With r2SCAN+rVV10, we obtain for skutterudite IrSb₃(110) on a trigonal Si₃N₄(10-10) substrate a shortest distance across the interface of 2.10 Å.
Calculations on Cmcm TiSi2(021) on Fm-3m HfO2(110) with r2SCAN+rVV10 yield a shortest distance across the interface of 1.70 Å and an interfacial dipole of 2.32 eV.